{"formula": "Na2HgGeO4", "sg": "I-4", "xc": "DFT-r2SCAN", "magnetic moment per atom [μB per atom]": 0.00}